First-principles data

At the DFT-r2SCAN level, B on the Si site at the (111) twin boundary in MnP-type NiSi (substituting for Si 1.6 Å from the boundary plane, one solute atom per 1.14 nm²) (remark: not checked against measurements) shows an E_seg vs. substitutional solute in bulk NiSi (E_seg < 0: segregation favored) of 0.21 eV.